Computed values

crystal  symmetry  case  method  incompressibility [GPa]
LiAg7  Fm-3m  same cell size and shape as LiPd7  GFN1-xTB (tight binding)  247
tetragonal perovskite RbTaO3  P4mm  -  DFT-PBE  87